Relaxed structures from a DFT study of interstitial Na at the perfect basal screw dislocation in ZnO (P63mc)

They can include metastable forms and reference structures, such as a clean host or a free molecule. Learned potentials proposed many of the starting structures, and made any amorphous part.

The defect in the perfect supercell (NaO288Zn288, charge +1), relaxed in r2SCAN:
577
Lattice="16.8108 -15.6338 0 16.8108 15.6338 0 0 0 12.941" pbc="T T T"
O 18.658 -13.675 0
Zn 14.94 -13.045 0
O 14.953 -11.068 0
O 20.548 -11.041 0
Zn 13.083 -10.44 0
Zn 18.663 -10.414 0
O 13.088 -8.462 0
O 18.684 -8.448 0
O 24.278 -8.446 0
Zn 9.345 -7.821 0
Zn 14.955 -7.832 0
Zn 20.548 -7.812 0
O 14.958 -5.855 0
O 9.345 -5.834 0
O 20.552 -5.841 0
O 26.145 -5.845 0
Zn 7.48 -5.207 0
Zn 13.091 -5.233 0
Zn 18.683 -5.215 0
Zn 24.28 -5.209 0
O 13.091 -3.254 0
O 7.494 -3.206 0
O 18.684 -3.239 0.001
O 24.278 -3.235 0.001
O 29.875 -3.247 0.001
Zn 9.408 -2.703 0
Zn 3.73 -2.608 0
Zn 14.96 -2.62 0
Zn 20.55 -2.605 0.001
Zn 26.145 -2.608 0.001
O 9.517 -0.711 0
O 3.788 -0.597 0
O 14.965 -0.643 0
O 20.551 -0.628 0
O 26.147 -0.631 0
O 31.75 -0.645 0
Zn 7.734 -0.153 0
Zn 1.874 -0.018 0
Zn 13.102 -0.019 0
Zn 18.685 -0.003 0
Zn 24.281 0.001 0
Zn 29.88 -0.012 0
Na 5.608 0.865 0
O 7.479 1.923 0
O 13.076 1.959 0
O 18.68 1.976 0
O 24.282 1.98 0
O 29.886 1.966 0
Zn 9.349 2.59 0
Zn 14.946 2.592 0
Zn 20.547 2.606 0
Zn 26.149 2.605 0
Zn 3.656 2.656 0
O 9.331 4.561 0
O 14.936 4.57 0
O 20.547 4.586 0
O 26.151 4.585 0
Zn 7.48 5.224 0
Zn 13.071 5.198 0
Zn 18.678 5.205 0
Zn 24.284 5.215 0
O 13.065 7.174 0
O 18.68 7.186 0
O 24.285 7.198 0
Zn 9.339 7.816 0
Zn 14.933 7.802 0
Zn 20.544 7.821 0
O 14.93 9.781 0
O 20.546 9.808 0
Zn 13.062 10.408 0
Zn 18.67 10.414 0
O 18.683 12.401 0
Zn 14.929 13.009 0
O 15.873 -13.678 1.619
Zn 17.728 -13.041 1.628
O 12.146 -11.059 1.618
O 17.753 -11.068 1.618
Zn 15.88 -10.436 1.619
Zn 21.476 -10.41 1.626
O 15.888 -8.461 1.619
O 10.28 -8.447 1.616
O 21.481 -8.445 1.618
Zn 12.155 -7.839 1.618
Zn 17.75 -7.822 1.622
Zn 23.349 -7.811 1.619
O 12.159 -5.859 1.619
O 6.537 -5.824 1.613
O 17.756 -5.848 1.619
O 23.348 -5.84 1.618
Zn 10.294 -5.249 1.628
Zn 15.888 -5.223 1.619
Zn 21.481 -5.209 1.619
Zn 27.077 -5.216 1.618
O 10.304 -3.267 1.639
O 4.663 -3.209 1.629
O 15.888 -3.246 1.619
O 21.481 -3.234 1.618
O 27.076 -3.24 1.618
Zn 6.54 -2.607 1.618
Zn 12.173 -2.632 1.624
Zn 17.754 -2.611 1.619
Zn 23.348 -2.604 1.618
Zn 28.942 -2.616 1.617
O 12.192 -0.654 1.629
O 0.94 -0.646 1.613
O 6.511 -0.597 1.57
O 17.756 -0.634 1.619
O 23.349 -0.627 1.617
O 28.946 -0.638 1.615
Zn 15.89 -0.011 1.62
Zn 21.482 0.001 1.617
Zn 27.079 -0.004 1.617
Zn 32.68 -0.022 1.615
O 4.669 1.923 1.621
O 10.276 1.955 1.618
O 15.878 1.968 1.618
O 21.481 1.98 1.617
O 27.083 1.974 1.617
Zn 12.151 2.593 1.617
Zn 17.746 2.6 1.617
Zn 23.348 2.608 1.616
Zn 28.95 2.596 1.617
O 6.538 4.593 1.619
O 12.134 4.567 1.617
O 17.741 4.579 1.616
O 23.348 4.588 1.615
Zn 10.271 5.2 1.617
Zn 15.872 5.197 1.617
Zn 21.481 5.214 1.616
Zn 27.089 5.205 1.617
O 10.264 7.173 1.617
O 15.869 7.176 1.616
O 21.482 7.197 1.615
Zn 12.133 7.804 1.617
Zn 17.735 7.801 1.614
Zn 23.349 7.822 1.616
O 12.13 9.78 1.617
O 17.734 9.782 1.61
Zn 15.863 10.404 1.617
Zn 21.479 10.424 1.618
O 15.867 12.385 1.617
Zn 17.73 13.004 1.619
Zn 10.349 -0.015 1.66
Zn 6.58 2.657 1.686
Zn 4.54 -0.153 1.834
O 18.678 -13.679 3.237
Zn 14.937 -13.044 3.236
O 14.95 -11.067 3.235
O 20.551 -11.072 3.232
Zn 13.081 -10.438 3.236
Zn 18.68 -10.433 3.238
O 13.086 -8.46 3.237
O 18.686 -8.46 3.236
O 24.278 -8.448 3.236
Zn 9.344 -7.831 3.237
Zn 14.953 -7.832 3.237
Zn 20.548 -7.816 3.239
O 14.958 -5.856 3.237
O 9.34 -5.849 3.239
O 20.552 -5.844 3.236
O 26.145 -5.848 3.235
Zn 7.477 -5.219 3.236
Zn 13.091 -5.232 3.239
Zn 18.684 -5.215 3.237
Zn 24.28 -5.212 3.237
O 13.094 -3.254 3.244
O 7.473 -3.231 3.227
O 18.685 -3.239 3.237
O 24.278 -3.237 3.236
O 29.874 -3.248 3.234
Zn 9.352 -2.629 3.237
Zn 14.961 -2.621 3.239
Zn 20.551 -2.605 3.236
Zn 26.144 -2.609 3.235
O 9.335 -0.645 3.224
O 14.964 -0.643 3.241
O 20.552 -0.628 3.236
O 26.146 -0.632 3.233
O 31.746 -0.646 3.229
Zn 7.47 -0.02 3.225
Zn 18.686 -0.004 3.236
Zn 24.28 0.001 3.234
Zn 29.876 -0.013 3.233
O 13.076 1.962 3.236
O 18.68 1.975 3.234
O 24.281 1.98 3.234
O 29.883 1.965 3.235
Zn 3.731 2.591 3.237
Zn 9.358 2.591 3.243
Zn 14.947 2.593 3.236
Zn 20.547 2.605 3.234
Zn 26.149 2.603 3.234
O 9.334 4.565 3.234
O 14.936 4.57 3.234
O 20.546 4.586 3.232
O 26.153 4.582 3.234
Zn 13.07 5.196 3.236
Zn 18.676 5.204 3.234
Zn 24.284 5.208 3.232
O 13.064 7.172 3.235
O 18.675 7.186 3.233
O 24.284 7.189 3.23
Zn 9.339 7.813 3.235
Zn 14.932 7.799 3.234
Zn 20.543 7.81 3.233
O 14.931 9.777 3.233
O 20.541 9.797 3.231
Zn 13.063 10.407 3.235
Zn 18.656 10.381 3.237
O 18.643 12.363 3.241
Zn 14.928 13.008 3.235
Zn 3.699 -2.707 3.28
Zn 1.789 -0.016 3.268
Zn 13.105 -0.015 3.253
O 7.483 1.957 3.253
Zn 7.479 5.22 3.251
O 3.641 -0.716 3.371
O 6.531 -0.646 4.843
O 28.941 -0.639 4.848
O 21.481 7.188 4.849
O 15.874 -13.673 4.854
Zn 17.737 -13.043 4.858
O 12.146 -11.061 4.853
O 17.751 -11.069 4.853
Zn 15.881 -10.437 4.853
Zn 21.479 -10.432 4.854
O 10.28 -8.453 4.853
O 15.887 -8.461 4.854
O 21.482 -8.459 4.852
Zn 12.15 -7.833 4.853
Zn 17.752 -7.827 4.854
Zn 23.346 -7.818 4.856
O 12.15 -5.854 4.853
O 17.756 -5.852 4.854
O 6.546 -5.849 4.851
O 23.348 -5.845 4.854
Zn 10.284 -5.23 4.854
Zn 15.888 -5.224 4.855
Zn 21.482 -5.211 4.854
Zn 27.076 -5.219 4.854
O 4.68 -3.273 4.87
O 10.281 -3.248 4.853
O 15.89 -3.247 4.857
O 21.482 -3.236 4.854
O 27.073 -3.243 4.853
Zn 6.539 -2.632 4.856
Zn 12.153 -2.626 4.854
Zn 17.755 -2.612 4.855
Zn 23.349 -2.605 4.853
Zn 28.94 -2.618 4.851
O 0.887 -0.66 4.873
O 12.141 -0.646 4.852
O 17.756 -0.634 4.855
O 23.351 -0.628 4.853
Zn 4.671 -0.014 4.905
Zn 10.276 -0.024 4.854
Zn 15.891 -0.01 4.859
Zn 21.484 0.001 4.852
Zn 27.075 -0.005 4.851
Zn 32.647 -0.016 4.861
O 4.669 1.956 4.853
O 10.276 1.953 4.856
O 15.879 1.968 4.853
O 21.481 1.98 4.852
O 27.081 1.973 4.852
Zn 6.537 2.592 4.867
Zn 12.146 2.588 4.855
Zn 17.746 2.598 4.852
Zn 23.349 2.605 4.852
Zn 28.948 2.595 4.852
O 6.535 4.565 4.851
O 12.134 4.564 4.852
O 17.741 4.577 4.85
O 23.35 4.585 4.851
Zn 10.27 5.197 4.855
Zn 15.87 5.194 4.852
Zn 21.481 5.206 4.851
Zn 27.088 5.201 4.853
O 10.263 7.172 4.853
O 15.865 7.172 4.852
Zn 12.132 7.802 4.853
Zn 17.733 7.792 4.854
Zn 23.353 7.802 4.852
O 12.13 9.778 4.851
O 17.728 9.771 4.856
Zn 15.858 10.397 4.854
Zn 21.483 10.379 4.862
O 15.853 12.376 4.856
Zn 17.715 12.996 4.862
O 18.678 -13.682 6.47
Zn 14.936 -13.041 6.47
O 14.949 -11.065 6.471
O 20.549 -11.068 6.47
Zn 13.079 -10.436 6.471
Zn 18.679 -10.433 6.47
O 13.084 -8.458 6.471
O 18.686 -8.46 6.471
O 24.277 -8.46 6.47
Zn 9.346 -7.83 6.471
Zn 14.952 -7.832 6.471
Zn 20.55 -7.824 6.471
O 14.953 -5.855 6.471
O 26.144 -5.851 6.471
O 9.346 -5.849 6.471
O 20.553 -5.85 6.471
Zn 7.48 -5.23 6.471
Zn 13.086 -5.229 6.471
Zn 18.686 -5.218 6.471
Zn 24.28 -5.212 6.471
O 29.864 -3.251 6.471
O 7.477 -3.246 6.471
O 13.084 -3.249 6.471
O 18.688 -3.242 6.471
O 24.278 -3.237 6.471
Zn 3.721 -2.644 6.471
Zn 9.349 -2.63 6.471
Zn 14.953 -2.62 6.471
Zn 20.552 -2.606 6.471
Zn 26.145 -2.609 6.471
O 3.706 -0.666 6.47
O 9.337 -0.649 6.47
O 14.946 -0.641 6.471
O 20.555 -0.629 6.471
O 26.148 -0.632 6.471
O 31.72 -0.649 6.471
Zn 1.842 -0.027 6.471
Zn 7.475 -0.028 6.471
Zn 13.079 -0.02 6.47
Zn 18.689 -0.002 6.471
Zn 24.281 0 6.471
Zn 29.858 -0.011 6.471
O 7.472 1.949 6.47
O 13.076 1.958 6.47
O 18.681 1.976 6.47
O 24.281 1.978 6.47
O 29.882 1.967 6.47
Zn 3.726 2.595 6.47
Zn 9.342 2.586 6.47
Zn 14.944 2.591 6.47
Zn 20.549 2.604 6.47
Zn 26.149 2.6 6.47
O 9.332 4.561 6.47
O 14.936 4.569 6.47
O 20.548 4.584 6.47
O 26.154 4.579 6.47
Zn 7.47 5.202 6.47
Zn 13.069 5.194 6.47
Zn 18.675 5.194 6.47
Zn 24.286 5.203 6.47
O 13.062 7.171 6.47
O 18.671 7.173 6.47
O 24.287 7.184 6.47
Zn 9.334 7.808 6.47
Zn 14.93 7.796 6.47
Zn 20.539 7.788 6.47
O 14.926 9.774 6.471
O 20.535 9.769 6.47
Zn 13.059 10.405 6.471
Zn 18.666 10.391 6.471
O 18.667 12.372 6.471
Zn 14.918 13.006 6.471
Zn 4.671 -0.014 8.036
O 15.874 -13.673 8.087
Zn 17.738 -13.043 8.083
O 12.146 -11.061 8.088
O 17.751 -11.069 8.088
Zn 15.881 -10.437 8.088
Zn 21.479 -10.432 8.087
O 10.28 -8.453 8.088
O 15.887 -8.461 8.088
O 21.482 -8.459 8.089
Zn 12.15 -7.833 8.088
Zn 17.752 -7.827 8.088
Zn 23.346 -7.818 8.085
O 12.15 -5.854 8.088
O 17.756 -5.852 8.088
O 6.546 -5.849 8.09
O 23.348 -5.845 8.088
Zn 10.284 -5.23 8.087
Zn 15.888 -5.224 8.086
Zn 21.482 -5.211 8.087
Zn 27.076 -5.219 8.088
O 4.68 -3.273 8.071
O 10.281 -3.248 8.088
O 15.89 -3.247 8.085
O 21.482 -3.236 8.089
O 27.073 -3.243 8.09
Zn 6.539 -2.632 8.086
Zn 12.153 -2.626 8.088
Zn 17.755 -2.612 8.087
Zn 23.349 -2.605 8.089
Zn 28.94 -2.618 8.091
O 0.887 -0.66 8.068
O 6.531 -0.646 8.098
O 12.141 -0.646 8.089
O 17.756 -0.634 8.086
O 23.351 -0.628 8.089
O 28.941 -0.639 8.094
Zn 10.276 -0.024 8.086
Zn 15.891 -0.01 8.082
Zn 21.484 0.001 8.089
Zn 27.075 -0.005 8.091
Zn 32.647 -0.016 8.081
O 4.669 1.956 8.088
O 10.276 1.953 8.084
O 15.879 1.968 8.087
O 21.481 1.98 8.089
O 27.081 1.973 8.089
Zn 6.537 2.592 8.074
Zn 12.146 2.588 8.085
Zn 17.746 2.598 8.089
Zn 23.349 2.605 8.089
Zn 28.948 2.595 8.089
O 6.535 4.565 8.089
O 12.134 4.564 8.088
O 17.741 4.577 8.091
O 23.35 4.585 8.09
Zn 10.27 5.197 8.086
Zn 15.87 5.194 8.088
Zn 21.481 5.206 8.09
Zn 27.088 5.201 8.088
O 10.263 7.172 8.088
O 15.865 7.172 8.089
O 21.481 7.188 8.092
Zn 12.132 7.802 8.088
Zn 17.733 7.792 8.087
Zn 23.353 7.802 8.089
O 12.13 9.778 8.09
O 17.728 9.771 8.085
Zn 15.858 10.397 8.087
Zn 21.483 10.379 8.079
O 15.853 12.376 8.086
Zn 17.715 12.996 8.079
O 3.641 -0.716 9.57
O 18.678 -13.679 9.704
Zn 14.937 -13.044 9.704
O 14.95 -11.067 9.706
O 20.551 -11.072 9.709
Zn 13.081 -10.438 9.705
Zn 18.68 -10.433 9.703
O 13.086 -8.46 9.704
O 18.686 -8.46 9.706
O 24.278 -8.448 9.705
Zn 9.344 -7.831 9.704
Zn 14.953 -7.832 9.705
Zn 20.548 -7.816 9.702
O 14.958 -5.856 9.705
O 9.34 -5.849 9.702
O 20.552 -5.844 9.705
O 26.145 -5.848 9.707
Zn 7.477 -5.219 9.705
Zn 13.091 -5.232 9.702
Zn 18.684 -5.215 9.704
Zn 24.28 -5.212 9.705
O 13.094 -3.254 9.697
O 7.473 -3.231 9.714
O 18.685 -3.239 9.705
O 24.278 -3.237 9.707
O 29.874 -3.248 9.708
Zn 3.699 -2.708 9.661
Zn 9.352 -2.629 9.704
Zn 14.961 -2.621 9.702
Zn 20.551 -2.605 9.706
Zn 26.144 -2.609 9.707
O 9.335 -0.645 9.716
O 14.964 -0.643 9.7
O 20.552 -0.628 9.706
O 26.146 -0.632 9.709
O 31.746 -0.646 9.712
Zn 1.789 -0.016 9.673
Zn 7.47 -0.021 9.716
Zn 13.105 -0.015 9.688
Zn 18.686 -0.004 9.705
Zn 24.28 0.001 9.708
Zn 29.876 -0.013 9.709
O 7.483 1.957 9.687
O 13.076 1.962 9.704
O 18.68 1.975 9.706
O 24.281 1.98 9.707
O 29.883 1.965 9.706
Zn 3.731 2.591 9.704
Zn 9.358 2.591 9.698
Zn 14.947 2.593 9.705
Zn 20.547 2.605 9.707
Zn 26.149 2.603 9.707
O 9.334 4.565 9.707
O 14.936 4.57 9.707
O 20.546 4.586 9.708
O 26.153 4.582 9.707
Zn 7.479 5.22 9.69
Zn 13.07 5.196 9.705
Zn 18.676 5.204 9.707
Zn 24.284 5.208 9.708
O 13.064 7.172 9.706
O 18.675 7.186 9.707
O 24.284 7.189 9.711
Zn 9.339 7.813 9.705
Zn 14.932 7.799 9.707
Zn 20.543 7.81 9.708
O 14.931 9.777 9.709
O 20.541 9.797 9.71
Zn 13.063 10.407 9.706
Zn 18.656 10.381 9.704
O 18.643 12.363 9.7
Zn 14.928 13.008 9.707
Zn 4.54 -0.154 11.107
O 15.873 -13.677 11.321
Zn 17.728 -13.041 11.313
O 12.146 -11.059 11.323
O 17.753 -11.068 11.323
Zn 15.88 -10.436 11.322
Zn 21.476 -10.41 11.315
O 15.888 -8.461 11.323
O 10.28 -8.447 11.325
O 21.481 -8.445 11.323
Zn 12.155 -7.839 11.323
Zn 17.75 -7.822 11.319
Zn 23.349 -7.811 11.322
O 12.159 -5.86 11.322
O 6.537 -5.824 11.327
O 17.756 -5.848 11.322
O 23.348 -5.84 11.323
Zn 10.294 -5.249 11.313
Zn 15.888 -5.223 11.322
Zn 21.481 -5.209 11.322
Zn 27.077 -5.216 11.323
O 10.304 -3.267 11.302
O 4.664 -3.209 11.312
O 15.888 -3.246 11.322
O 21.481 -3.234 11.324
O 27.076 -3.24 11.324
Zn 6.541 -2.607 11.324
Zn 12.173 -2.632 11.317
Zn 17.754 -2.611 11.323
Zn 23.348 -2.604 11.324
Zn 28.942 -2.616 11.325
O 12.191 -0.654 11.312
O 0.94 -0.646 11.328
O 17.756 -0.634 11.323
O 23.349 -0.627 11.324
O 28.946 -0.638 11.326
Zn 10.349 -0.015 11.281
Zn 15.89 -0.011 11.321
Zn 21.482 0.001 11.324
Zn 27.079 -0.004 11.325
Zn 32.68 -0.022 11.326
O 4.669 1.923 11.319
O 10.276 1.955 11.322
O 15.878 1.968 11.323
O 21.481 1.98 11.324
O 27.083 1.975 11.324
Zn 12.151 2.592 11.323
Zn 17.746 2.6 11.323
Zn 23.348 2.608 11.325
Zn 28.95 2.596 11.324
Zn 6.58 2.657 11.254
O 6.538 4.593 11.322
O 12.134 4.567 11.324
O 17.741 4.579 11.324
O 23.348 4.588 11.325
Zn 10.271 5.2 11.323
Zn 15.872 5.197 11.324
Zn 21.481 5.214 11.325
Zn 27.089 5.205 11.324
O 10.264 7.173 11.324
O 15.869 7.176 11.324
O 21.482 7.197 11.326
Zn 12.133 7.804 11.323
Zn 17.735 7.8 11.327
Zn 23.349 7.822 11.325
O 12.13 9.78 11.324
O 17.734 9.782 11.331
Zn 15.863 10.404 11.324
Zn 21.479 10.424 11.323
O 15.867 12.385 11.325
Zn 17.73 13.004 11.322
O 6.511 -0.597 11.372
